Simulation summary

| Formula | Method | Remark | Result |
|---|---|---|---|
| one Y atom on free-standing monolayer 1H-MoS2 with a 21.8° tilt boundary of pentagons and heptagons, with Mo-Mo bonds | rev-vdW-DF2 on r2SCAN+rVV10 geometries | not checked against measurements | through-sheet diffusion barrier from where the atom lands 4.11 eV |
| single Li atom on freestanding GaSe monolayer with one Se vacancy in the top Se layer | r2SCAN+rVV10 | not checked against measurements | penetration barrier from above, relative to the landing site 1.08 eV; through-sheet diffusion barrier from below, starting at the landing site 1.17 eV |